DFT results

According to DFT-HSE06, delafossite YCuO₂(101̄0) surface [R3̄m, no. 166] (film 6.1 angstroms in thickness) has a valence band maximum below the vacuum level of 4.99 eV. According to DFT-HSE06, ordered ZnS₀.₂₅Se₀.₇₅(112̄0) surface [P3m1, no. 156] (film 3.9 angstroms in thickness) has a valence band maximum below the vacuum level of 6.74 eV. According to DFT-HSE06, PbCdOCl₂(010) surface [P2₁/c, no. 14] (film 6.0 angstroms in thickness) has a valence band maximum below the vacuum level of 7.82 eV. According to TASK, a sheet of Pt4S5Te3 [Pm] (1 layer) (remark: doubtful) has a valence band maximum below the vacuum level of 4.97 eV. According to DFT-PBEsol, the (001) surface of Cs5AuBr4 [I4/mmm] (18.0 Å film) has a valence band maximum below the vacuum level of 4.76 eV. At the DFT-r2SCAN level, ordered Rb₀.₅K₂.₅P(112̄0) surface [P3m1, no. 156] (film 14.1 angstroms in thickness) shows a valence band maximum below the vacuum level of 2.16 eV. At the DFT-HSE06 level, barium titanate(001) surface [C2/m, no. 12] (film 18.1 angstroms in thickness) shows a valence band maximum below the vacuum level of 7.04 eV. According to DFT-HSE06, the (11-20) surface of Eu2PBr [R-3m] (8.4 Å film) has a valence band maximum below the vacuum level of 3.33 eV.